First-principles data

We ran DD-PBE0 on H_i in a-In-W-O (In:W = 5:1) (electron chemical potential at the CBM, ½H2 as the reservoir) (remark: a learned potential made the glass; the activation energy is too high, to judge by measurements on In-Ga-Zn oxides) and found that its standard deviation over samples of the lowest formation energy plus long-range migration barrier (charge +1) is 0.12 eV.
We ran LDA on Al,Gd-codoped polar orthorhombic (Pca2_1) Hf0.5Zr0.5O2 with Al on 3.12% and Gd on 3.12% of the cation sites and compensating vacancies on 1.56% of the O sites (σ = 0, single SQS configuration, Hf15Zr15AlGdO63) (remark: not checked against measurements) and found that its Hill bulk modulus is 218 GPa and its Hill shear modulus is 104 GPa.
We ran r²SCAN+rVV10 on the band of the O-H stretch of OH bonded to Ru (one mode per cell) at the reacting site after the step O-Ru(C5H5)* + H2O → O-Ru(OH)* + CpH (earlier: RuCp2 binds at O-H and loses Cp as CpH) on (101) surface of α-cristobalite SiO2 with 4.9 Q³ silanols/nm² (simulation cell of 1.6 nm²) (remark: the product may have lower forms) and found that its mean length of the stretching bonds is 0.966 Å and its Cartesian force constant between the bond's two atoms (along the bond) is 47.8 eV/Å².
We ran r²SCAN on HSE06 geometries on a substitutional sodium impurity at the aluminum site (Na_Al) in wurtzite aluminium nitride in P6_3mc (charge 0, spin 1, about Cs symmetry, nucleus: Al with 4 N at 1.87 to 1.88 Å, 1.88 Å from the atom with the most spin, mean of 2 alike) and found that its quadrupole coupling eQVzz/h of ²⁷Al is 3.38 MHz and its net spin on the atom (in its Voronoi cell) is -0.004 electrons.
We ran r²SCAN+rVV10 on Sr adatom on free-standing 1H-MoTe2 monolayer with a Mo monovacancy (relaxed adsorption geometry) and found that its Bader charge of Sr is 1.44 e and its shortest Sr-Te distance is 3.04 Å.
When the etch step (*Si)SnF3 → *SiF + SnF2(g) (SnF2 leaving; once the site has reacted with 2 F2; Sn in place of the reacting Si atom) on F-Si(100) surface (2×1, 1 F on each dimer atom) (in-plane cell area of 1.18 nm²) is calculated with RPBE//r²SCAN+rVV10 (remark: r2SCAN+rVV10 missed its lab check on desorption; may include the relief of strain in an etched pit), the reaction energy (to the separated products) is -1.12 eV and the desorption energy of the gaseous product is 0.13 eV.
When the surface reaction MoBr4_ads + H_ads → MoBr3_ads + HBr_ads on Si-terminated Mo5Si3(110) is calculated with optB88-vdW//rev-vdW-DF2 (remark: the same calculation in rev-vdW-DF2 missed its lab check; the path's real top is probably higher; only an estimate, as no saddle converged), the activation barrier from the separately adsorbed reactants is 2.59 eV.
When an O atom (in ClMoO2; bonded to Mo, and to 2 Mo of the surface) of the adsorbed product of the step MoO2Cl2 → MoO2Cl* + Cl* on Mo(110), with half a layer of O in threefold hollows (2×1) (coverage 0.89 per nm²) is calculated with r²SCAN+rVV10 (remark: the product may have lower forms), the bond length O-Mo is 1.87 Å, the shortest bond length O-Mo (to the surface) is 2.12 Å, the longest bond length O-Mo (to the surface) is 2.27 Å and the height above the adsorbate-free surface's top heavy atom is 0.6 Å.
We ran r²SCAN on Na on Ga's site in β-Ga2O3 in C2/m (on the Ga site with 6 O neighbours at a mean 2.00 Å, net spin 0 μB at charge 0 and 1 μB at charge -1) (remark: the spin is unsure) and found that its mass-weighted displacement ΔQ between the charge states (0/-1) is 5.92 amu^½ Å and its largest displacement of an atom between the charge states (0/-1) is 0.81 Å.
When the etch step *ZnF + HF(g) → *ZnF-F + H (on 1 O), where F is shared with Zn and Zn (HF splitting its H-F bond) on fluorinated wurtzite ZnO(10-10), with 11.9 F per nm² (at a site with one Zn that starts bonded to O at 1.88, O at 1.93, O at 1.99 and F at 2.05 Å, 1.34 nm² cell) is calculated with RPBE//r²SCAN+rVV10 (remark: not checked against measurements; the surface is metastable, as it has a lower form), the adsorption energy before reaction (negative if bound) is 0.03 eV and the reaction energy (from the separated reactants to the product) is -0.11 eV.
When Si,Sn:HfO2, orthorhombic Pbcn, 3.12% Si + 3.12% Sn on cation sites (σ = 0, single SQS configuration, Hf30SiSnO64) is calculated with HSE06 on r²SCAN+rVV10 geometries (remark: not checked against measurements), the highest filled level relative to the polar Pca21 phase's (aligned at the anions) is -0.25 eV and the lowest empty level relative to the polar Pca21 phase's (aligned at the anions) is 0.19 eV.
When an isolated HfO2(010) slab of 6 cation layers cleaved from the bulk polar orthorhombic Pmn21 phase (indexing cell 3.4 Å × 5.1 Å × 3.8 Å, H2O uptake of 2 per 26 Å² per side) is calculated with r²SCAN+rVV10 (remark: not checked against measurements; sensitive to the arrangement of H; the k-mesh can miss a band edge), the ionisation energy (mean of both faces) is 6.49 eV, the electron affinity (mean of both faces) is 1.67 eV and the calculated band gap (counting any surface states) is 4.82 eV.
We ran dielectric-dependent range-separated hybrid r²SCAN on B interstitial inside the layer of free-standing monolayer 1T-SnS2 (remark: depends on the cell's size; such values missed their lab check) and found that its transition level above valence band (+1/0) is 2.62 eV, its transition level below conduction band (+1/0) is 0.97 eV, its transition level relative to the vacuum level (+1/0) is -5.41 eV, its transition level above valence band (0/-1) is 3.15 eV, its transition level below conduction band (0/-1) is 0.44 eV and its transition level relative to the vacuum level (0/-1) is -4.88 eV.
When the reaction Si(CH3)3(OCH(CH2N(CH3)2)(CH3))* → Si(CH3)2(OCH(CH2N(CH3)2)(CH3))* + CH3* on Ni(111) is calculated with harmonic transition-state theory on RPBE//rev-vdW-DF2 (remark: the reactant is unbound in this method, so this means little), the log10 of the forward rate constant in s⁻¹ (200 °C) is -11.7, the log10 of the forward rate constant in s⁻¹ (300 °C) is -7.6 and the log10 of the forward rate constant in s⁻¹ (400 °C) is -4.8.
We ran r²SCAN on an O atom (bonded to 1 In, 1 Ga and 2 Zn; to 1 Ga and 2 Zn without the defect; 3.65 Å from the defect) at an O vacancy (charge +2; the missing O was bonded to 2 In and 2 Zn; nearest metals Zn at 1.8 Å, In at 2.3 Å, In at 2.3 Å, Zn at 2.8 Å and Ga at 3.3 Å) in amorphous oxide with a metal composition of In:Ga:Zn = 1:1:2 (remark: such values missed their lab check; a learned potential made the glass) and found that its quadrupole coupling C_Q of ¹⁷O is -1.53 MHz and its field-gradient asymmetry η is 0.32.
When an interstitial zinc atom (Zn_i) in 4H-carborundum (polytype 4H, charge state 0, defect conc. 1E20/cm³, directional avg.) is calculated with PBEsol (partly with r²SCAN force constants) + T-matrix and Boltzmann transport (remark: the same calculation in r2SCAN missed its lab check; from a small supercell, whose images affect the defect strongly), the lattice thermal conductivity at 200 K is 222 W/(m K), the lattice thermal conductivity at 400 K is 113 W/(m K) and the lattice thermal conductivity at 600 K is 80.8 W/(m K).
When CH3N(C)CHCO(ads) → CH3N(C)CH(ads) + CO(ads) on Co(0001) is calculated with harmonic transition-state theory on RPBE//rev-vdW-DF2, the log10 of the forward rate constant in s⁻¹ (200 °C) is 5.9, the log10 of the forward rate constant in s⁻¹ (300 °C) is 7.2, the log10 of the forward rate constant in s⁻¹ (400 °C) is 8.1 and the log10 of the backward rate constant in s⁻¹ (300 °C, per site at unit coverages) is 5.5.
We ran rev-vdW-DF2 on breakdown of COOH already adsorbed on Hf/N-terminated HfN(100) into CO* and OH* (remark: not checked against measurements) and found that its reaction energy (each species adsorbed separately) is -0.64 eV.
When the reactant complex of the gas-phase abstraction Ru(cymene)(chd) + OH → Ru(cyclo[C(CH(CH2)(CH3))CHCHC(CH3)CHCH])(chd) + H2O (doublet; chd: 1,3-cyclohexadiene, cymene: p-cymene) is calculated with ωB97X-D3(BJ), the C-H distance (bond that the reaction breaks) is 1.10 Å, the C-H Mayer bond order (bond that the reaction breaks) is 0.95, the O-H distance (bond that the reaction forms) is 2.68 Å and the O-H Mayer bond order (bond that the reaction forms) is 0.00.
When oxygen interstitial near the heterointerface of an amorphous HfO2 film on amorphous InGa3Zn2O8 (distance to interface 1 = 3.1 Å, in a-HfO2, local coordination 1 Hf + 2 O at q = +2, 4 Hf at q = -2) is calculated with TASK (remark: one site in one model; shallow levels aren't counted; includes a wider rearrangement of the stack; the defect moves or rebonds away from this site; its depth differs with its charge), the stable charge with the Fermi level at the VBM of amorphous InGa3Zn2O8 is 2 e and the stable charge with the Fermi level at the CBM of amorphous InGa3Zn2O8 is -2 e.
When polar Pca2₁ HfO2 with anion-site N at 3.12% and charge-compensating O vacancies at 1.56% of the O sites (biaxially strained (0%) (111) film, Hf32O61N2 cell, single-domain polarization reversal passing through the tetragonal phase) is calculated with GGA-PBEsol (remark: the same calculation in r2SCAN+rVV10 missed its lab check; real films switch at far lower fields), the intrinsic coercive field from the path's steepest slope (forward) is 17.0 MV/cm and the intrinsic coercive field from the path's steepest slope (backward) is 13.3 MV/cm.
We ran r²SCAN on a defect pair of the aluminum vacancy and an interstitial hydrogen atom (V_Al–H_i) in theta-aluminum(III) oxide (charge 0, C1 symmetry, atom: the defect's H, with 1 O as neighbours) and found that its on-site force constant (stiffest axis, with all other atoms held) is 48.1 eV/Å², its on-site force constant (middle axis, with all other atoms held) is 3.04 eV/Å², its on-site force constant (softest axis, with all other atoms held) is 0.96 eV/Å² and its harmonic zero-point energy with H less that with D is 88 meV.
When an O atom (bonded to 1 In and 2 Ga; 2.41 Å from the defect) at an O vacancy holding one H (charge -1; as H on metal; the missing O was bonded to 1 In and 2 Ga; nearest metals In at 1.5 Å, Ga at 2.1 Å, Ga at 2.1 Å, In at 3.2 Å and Ga at 3.4 Å) in In-Ga-O in the amorphous phase (In:Ga at. ratio 2:1) is calculated with r²SCAN (remark: such values missed their lab check; a learned potential made the glass; the structure isn't a minimum in HSE06; it may ionize in a larger cell; metals trap two of the electrons, and in HSE06 such forms are almost never as stable as charge +1), the quadrupole coupling C_Q of ¹⁷O is 5.72 MHz and the field-gradient asymmetry η is 0.63.
We ran HSE06 on r²SCAN geometries on an O atom (bonded to 4 Ga at 1.91 to 2.07 Å) in In-Ga-O in the amorphous phase (In:Ga at. ratio 1:5) (defect-free quenched configuration #7) (remark: such values missed their lab check; a learned potential made the glass) and found that its quadrupole coupling C_Q of ¹⁷O is 3.01 MHz.
When a defect pair of a substitutional boron impurity at the magnesium site and a substitutional titanium impurity at the magnesium site (B_Mg–Ti_Mg) in rock-salt magnesium monoxide (charge -1, spin 1, about Cs symmetry, nucleus: O with 5 Mg at 1.96 to 2.06 Å, 4.79 Å from the atom with the most spin) is calculated with r²SCAN on HSE06 geometries, the quadrupole coupling eQVzz/h of ¹⁷O is 1.37 MHz and the net spin on the atom (in its Voronoi cell) is 0.052 electrons.
When a free-standing (110) film of 6 cation layers cut from tetragonal (P42/nmc) ZrO2 (indexed on a 3.6 × 3.6 × 5.2 Å cell, with 1 × (O replaced by 2 F) on each face per 26 Å² cell) is calculated with one-shot HSE06 on r²SCAN+rVV10 orbitals and geometries (remark: not checked against measurements; the bare film is only metastable; it may have no barrier to the lower form; only metastable), the energy change from the bare film (per O replaced by 2 F, taking up HF and giving off H2O, negative if favorable) is -2.497 eV and the change in ionisation energy from the bare film (from the bulk band edge, mean of both faces) is 0.41 eV.
We ran r²SCAN+rVV10 on Ruddlesden-Popper Sr4Ti3O10 with 2 La for Sr and 2 Sc for Ti in 2 formula units (lowest arrangement found, stress-free, space group P1, the ideal Ruddlesden-Popper cell's axes a ≤ b) (remark: not checked against measurements; the Ruddlesden-Popper cell can't hold tilts that may lower it) and found that its lattice constant a is 3.920 Å, its lattice constant b is 3.924 Å, its lattice constant c is 28.575 Å, its volume per formula unit is 219.79 Å³, its mean bond angle at the anions that join octahedra is 164.6 degrees and its largest deviation of a cell angle from 90° is 0.2 degrees.
When gaseous NH2F (name: fluoroamine) is calculated with binary-encounter-Bethe (BEB) theory on G0W0 levels//ωB97X-D3(BJ) (remark: not checked against measurements), the electron energy at the peak of the ionization cross section is 100 eV.
When the aqueous conversion of [Cr(C6H4O2)(OH)(H2O)3] (octahedral, quartet, ligand bound by 2 phenolic O) to [Cr(C6H5O2)(OH)2(H2O)3] (octahedral, quartet, ligand bound by 1 phenolic O, protonated at phenolic O) (balanced by liquid water; ligand, in any protonation state: catecholate) is calculated with r²SCAN-D4/SMD//B3LYP-D4 with no outer waters (remark: not checked against measurements), the standard Gibbs energy change at 25 °C is 25.6 kJ/mol.
We ran ωB97M-V//ωB97X-D3(BJ) on the gas-phase reaction Al(C2H5)3 + HBr → Al(C2H5)2Br + C2H6 and found that its Eckart tunneling factor at the highest transition state (100 °C) is 1, its Eckart tunneling factor at the highest transition state (200 °C) is 1, its Eckart tunneling factor at the highest transition state (300 °C) is 1 and its Eckart tunneling factor at the highest transition state (400 °C) is 1.
When the product complex of the gas-phase ligand exchange TiHCpCl2 + AlH3 → TiH2CpCl + AlH2Cl (spin-zero state) is calculated with PW6B95-D3(BJ)//ωB97X-D3(BJ) (remark: not checked against measurements), the enthalpy at 298 K relative to the separated reactants is -146.1 kJ/mol.
We ran PBE0-D3(BJ)/SMD//B3LYP-D4 on HF2⁻-mediated Mo–O bond scission in the MoO3 model cluster MoO2(OH)-OMoO2OH in water (6 additional explicit water molecules, 1 M etchant, alternative to the lowest pathway found, incoming group binds to the metal first) (remark: this method missed its lab check; the metal has fewer neighbors than in many solids, so may react far more easily than its film; the metal may hold too few waters; ωB97M-V's barriers on metals are below measured ones; forms with a further bridge, which can be much lower, were left out) and found that its Gibbs energy barrier at 25 °C (largest rise from the reactants or any minimum reached first) is 31.9 kJ/mol.